Simulation summary

crystal & symmetry & system & theory & remark & result \\
\hline
HCO adsorbed on Rh(111) precovered with 3.0 PF3 per nm² & - & 1.01 nm² cell & r²SCAN+rVV10//rev-vdW-DF2 & the same calculation in rev-vdW-DF2 missed its lab check on clean surfaces; an adsorbed state may be short-lived; the slab's lower magnetic state isn't used & change in adsorption energy from the clean surface (positive if weaker) -0.03 eV \\
gas-phase dissociation SbH(iPr)2 → SbH(iPr) + iPr & - & - & B2GP-PLYP-D3(BJ)//ωB97X-D3(BJ) & not checked against measurements & bond dissociation energy at 0 K 2.15 eV \\
B absorbed interstitially just under the Al-terminated NiAl(100) surface & - & 1.5 B atoms/nm², lowest-energy site 2.15–4.3 Å below the surface & r²SCAN+rVV10 on rescaled rev-vdW-DF2 geometries & the same calculation in rev-vdW-DF2 missed its lab check on pure metals; the clean slab may be magnetic; run without spin, though it may be magnetic & absorption energy (B taken from gaseous BH3 minus 3/2 H2, negative if exothermic) 1.76 eV \\
In-Ga-Zn oxide (amorphous, 10:1:1 metal atomic ratio) & - & O atom (bonded to 3 In and 1 Zn; to 3 In without the defect; 3.62 Å from the defect) at interstitial H (charge -1; as a hydroxyl; nearest metals Ga at 2.7 Å, Zn at 2.7 Å, In at 2.8 Å, In at 3.0 Å and In at 3.2 Å) & HSE06 on r²SCAN geometries & such values missed their lab check; a learned potential made the glass; it may ionize in a larger cell; metals trap two of the electrons, and in HSE06 such forms are almost never as stable as charge +1; includes a lasting rearrangement of the glass & quadrupole coupling C_Q of ¹⁷O 1.77 MHz \\
F on O's site in amorphous In-Ga-Zn oxide (In:Ga:Zn = 5:1:3) & - & at an O site originally bonded to Ga at 1.92 Å, Zn at 2.14 Å, In at 2.26 Å, In at 2.28 Å, Fermi level at the conduction band minimum, against ½F2 and ½O2 & DD-PBE0 & a learned potential made the glass; not checked against measurements; one site in one model & formation energy (charge +1) -0.74 eV \\
amorphous Ga-Zn-O with Ga:Zn = 2:1 & - & O atom (bonded to 1 Ga and 2 Zn; 3.56 Å from the defect) at an O vacancy (charge +2; the missing O was bonded to 2 Ga and 1 Zn; nearest metals Ga at 2.3 Å, Zn at 2.3 Å, Ga at 2.4 Å, Ga at 3.1 Å and Ga at 3.4 Å) & DFT (r2SCAN) & not checked against measurements; a learned potential made the glass; without the cell's charged background, about 0.2 eV higher per unit of positive charge; with the core hole its sign may differ & initial-state O 1s binding-energy shift (relative to its element's mean in the defect-free film) -0.38 eV; initial-state O 1s binding-energy shift (relative to the same atom without the defect) 0.24 eV \\
wurtzite aluminum nitride & - & Sc$_{Al}$-V$_{Al}$, charge -1, spin 1, about Cs symmetry, nucleus: N with 2 Al at 1.79 Å and 1 Sc at 1.96 Å, 3.29 Å from the atom with the most spin & hybrid DFT (HSE06) & - & principal ¹⁴N hyperfine value (smallest in size) 2.35 MHz; principal ¹⁴N hyperfine value (middle in size) 2.81 MHz; principal ¹⁴N hyperfine value (largest in size) 11.4 MHz; core-polarization part of the isotropic ¹⁴N hyperfine coupling -3.08 MHz \\
dissociative electron attachment to gas-phase NbCl$_{5}$(py) yielding Cl⁻ and NbCl$_{4}$(py) & - & py: pyridine & B2GP-PLYP-D3(BJ)//ωB97X-D3(BJ) & not checked against measurements & thermochemical threshold energy at 0 K -0.41 eV \\
GaN in the flat-layer P6_3/mmc-type hexagonal structure (planarity imposed), with Mg on 16.7% and Ti on 16.7% of cation sites & - & in-plane lattice fixed to that of wurtzite (0001) at +2% biaxial strain, one Ga$_{32}$Mg$_{8}$Ti$_{8}$N$_{48}$ special quasirandom structure & DFT (LDA) & not checked against measurements & energy relative to the wurtzite film 254.4 meV per formula unit \\
NH$_{2}$/NH-terminated β-Si$_{3}$N$_{4}$(0001) (6.0 NH$_{2}$ nm⁻², 6.0 NH nm⁻²) & - & band of the bend of NH bonded to two Si (the lower in wavenumber of 2 such; one mode per cell) at the reacting site before the step N-H* + Ru(EtCp)(dmpd) → N-Ru(EtCp)* + Hdmpd (dmpd = 2,4-dimethylpentadienyl), slab model with a cell area of 1.5 nm² & rev-vdW-DF2 & not checked against measurements; less sure, as it couples to atoms that were held & infrared intensity (per cell, field normal to the surface) 0.0 km/mol \\
Ge(100)-(2×1), with one H on each dimer atom & - & etch step (*Ge)2(*GeH)Ge(OH) + H2O(g) → (*Ge)2Ge(OH)2 + *GeH2 (H2O breaking the Ge-Ge dimer bond), 1.28 nm² cell & transition-state theory on RPBE//r²SCAN+rVV10 & r2SCAN+rVV10 missed its lab check on barriers & log10 of the rate of crossing the barrier in s⁻¹ (from the gas at 1 Torr, per free site, 25 °C) -18.2; log10 of the rate of crossing the barrier in s⁻¹ (from the gas at 1 Torr, per free site, 250 °C) -9.4; log10 of the rate of crossing the barrier in s⁻¹ (from the gas at 1 Torr, per free site, 600 °C) -4.6 \\
SiN:H (Si-rich, amorphous, H content 13 at.%, model Si$_{52}$N$_{56}$H$_{16}$) & - & reaction Si-Si + H2 → Si-H + H-Si of one molecule with one Si-Si bond, for one 2.37 Å bond taken as typical, with Si (coordinated to 2 N and 2 Si, at 105°, 115° and 124° to the bond) displaced from the attacked Si (coordinated to 1 H, 2 N and 1 Si) & r²SCAN+rVV10 & the glass is a bond-switching model; other bonds change too; the highest of 2 saddles; rough, as the saddle's unstable mode wasn't resolved; a higher saddle may lie on the way & zero-point correction to the transition-state energy (relative to the free gas and the empty glass) 0.13 eV \\
amorphous Hf$_{0.5}$Zr$_{0.5}$O$_{2}$ on an amorphous SiO$_{2}$ substrate & - & O atom (bonded to 1 Si at 1.64 Å and 2 Hf at 2.15 to 2.27 Å; 2.6 Å from the defect's centre; 0.2 Å into the amorphous SiO2 from the interface) at interstitial H (charge -1; 0.5 Å into the amorphous SiO2 from the interface) in a stack & HSE06 ΔSCF & atoms' shifts narrowly missed their lab check; one small model of the interface; includes a wider rearrangement of the stack & core-level O 1s binding-energy shift (relative to the same atom without the defect) 0.65 eV \\
beryllia & P6$_{3}$mc, no. 186 & B4 structure, tensile axis ∥ [2-1-10], uniaxial stress state & DFT (PBEsol) & past the first instability in r2SCAN & true tensile stress (at 22.5% tensile strain) 43.5 GPa; true tensile stress (at 25% tensile strain) 44.1 GPa; true tensile stress (at 27.5% tensile strain) 44.1 GPa; true tensile stress (at 30% tensile strain) 43.6 GPa; true tensile stress (at 32.5% tensile strain) 41.1 GPa \\
Ru(0001) with one hcp-bound O atom per four top-layer Ru atoms (2×2 periodicity) & - & surface Ru atom (bonded to H and 9 Ru, and to Si of the adsorbate; 1.2 Å below the adsorbate-free surface's top heavy atom) beside intact adsorbed SiH2(NEt2)2, adsorbed at a surface density of 0.57 × 10¹⁴ per cm² & r²SCAN ΔSCF on r²SCAN+rVV10 geometries & its lab check passed, but had no case like this; partly dissociated, with a bond stretched by over 18%; at best metastable, as a reacted form is lower; a bond of the surface opens & core-level Ru 3d5/2 binding energy (from the Fermi level, calibrated to one measured line) 279.80 eV; core-level Ru 3d5/2 binding-energy shift (relative to the substrate's own line) -0.20 eV; initial-state part of the Ru 3d5/2 shift (relative to the substrate's own line) -0.34 eV; final-state (screening) part of the Ru 3d5/2 shift (relative to the substrate's own line) 0.14 eV \\
SrO-terminated SrVO$_{3}$(001) top electrode / P4mm PbTiO$_{3}$(001) / SrO-terminated SrRuO$_{3}$(001) bottom electrode stack in short circuit & - & 17 cation planes thick, ending in TiO2, cubic perovskite SrRuO3 and cubic perovskite SrVO3 strained to fit the film, abrupt single-domain model, polarized away from the top interface, reached by spontaneous reversal from the opposite polarity & r²SCAN+rVV10 & not checked against measurements & out-of-plane strain in the film's middle (relative to the bulk at the same in-plane lattice) -3.3 %; mean out-of-plane polar cation-anion offset in the bulk 0.41 Å \\
rupture of the Si-N bond of Si(NH$_{2}$)$_{2}$(OH)-N(SiH$_{3}$)$_{2}$ (cluster model of silicon nitride) in aqueous solution by the anion HO$_{2}$⁻ with its O-O bond kept & - & associative attack at 1 molar etchant, with 3 more water molecules included explicitly & PBE0-D3(BJ)/SMD//B3LYP-D4 & this method missed its lab check & Gibbs energy of the reactant complex relative to the separated reactants (25 °C) -9.1 kJ/mol; Gibbs energy of the first transition state relative to the separated reactants (Si-O forms, 25 °C) 50.0 kJ/mol; Gibbs energy of the first intermediate relative to the separated reactants (adduct, 25 °C) 3.6 kJ/mol; Gibbs energy of the second intermediate relative to the separated reactants (adduct, 25 °C) 52.6 kJ/mol; Gibbs energy of the third transition state relative to the separated reactants (Si-N breaks, 25 °C) 56.4 kJ/mol; Gibbs energy of the product complex relative to the separated reactants (25 °C) -21.3 kJ/mol \\
isolated TiO$_{2}$(101) slab of 6 cation layers cleaved from bulk anatase (I41/amd) & - & 2×1 cell, bare, 1 Zn on Ti sites and 1 O vacancy per 39 Å² cell, dopants in the middle layers & one-shot HSE06 on r²SCAN+rVV10 orbitals and geometries & not checked against measurements & solution energy (taking up wurtzite ZnO and giving off rutile TiO2) 1.763 eV per Zn \\
single tantalum adatom at the B-type step edge, with its triangular microfacet, on rhenium (0001) & - & - & transition-state theory on RPBE with r²SCAN+rVV10's prefactor & the same calculation in r2SCAN+rVV10 missed its lab check on barriers; the prefactor is assumed, and may be tenfold off & rate per path of descending the step by exchange (25 °C) 0.00065 s⁻¹; rate per path of descending the step by exchange (100 °C) 0.83 s⁻¹; rate per path of descending the step by exchange (250 °C) 2900 s⁻¹; rate per path of descending the step by exchange (400 °C) 260000 s⁻¹ \\
reaction Ru(acac)2(CO)2* → Ru(acac)2(CO)* + CO* on Al-terminated RuAl(100) precovered with 2.5 CH3 per nm² & - & 1.61 nm² cell, acac: acetylacetonate & optB88-vdW//rev-vdW-DF2 & the same calculation in rev-vdW-DF2 missed its lab check on clean surfaces' barriers & activation barrier from the adsorbed reactant 0.85 eV \\
antiparallel bilayer of CdI2-type CaBr2 midway between AbC AcB and AbC BaC stacking & - & site order: bottom to top, uppercase = anion & DFT (LDA) & not checked against measurements & energy relative to AbC AcB stacking 14.69 meV per unit cell; interlayer spacing between the facing atomic planes 3.140 Å \\
hydroxylated wurtzite ZnO(0001), with 5.6 bridging OH per nm² & - & surface Zn atom (bonded to 4 O; 1.3 Å below the adsorbate-free surface's top heavy atom; one of 2 alike) beside intact adsorbed Cl2, coverage 0.92 per nm² & PBEsol ΔSCF on r²SCAN+rVV10 geometries & its lab check passed, but had no case like this; the slab has an unscreened polarization field; partly dissociated, with a bond stretched by over 18%; the slab's own field lowers the top's lines by roughly 0.2 eV against the substrate's; its calibration, in a metal, may not carry over; at best metastable, as a reacted form is lower; a bond of the surface opens & core-level Zn 2p3/2 binding energy (from the vacuum level of the adsorbate-free surface, calibrated to one measured line) 1024.58 eV \\
4H-silicon carbide & - & C$_{Si}$-P$_{Si}$, 4H polytype, charge 0, spin 1/2, on the quasi-cubic site of Si and the quasi-cubic site of Si, about C1 symmetry, nucleus: Si with 4 C at 1.88 to 1.90 Å, 2.67 Å from the atom with the most spin & r²SCAN on HSE06 geometries & this charge is never the stable one & net spin on the atom (in its Voronoi cell) 0.032 electrons \\
aqueous cleavage of the Ga-O bond of Ga(OH)2(H2O)-OZn(OH)(H2O)2 (a cluster model of an oxide of In, Ga, Zn or Sn, such as IGZO or ITO) by HF with H3O⁺ & - & 3 extra explicit H2O, [preassociated etchant] = 1 M, via initial coordination of the entering group to the metal & LC-ωPBE-D3(BJ)/SMD//B3LYP-D4 & this method missed its lab check; the change with temperature is unreliable; the metal has fewer neighbors than in many solids, so may react far more easily than its film; the metal may hold too few waters; ωB97M-V's barriers on metals are below measured ones; forms with a further bridge, which can be much lower, were left out & log10 of the Eyring rate per bond in s⁻¹ (80 °C, 1 mol/L of preassociated etchant) 5.5 \\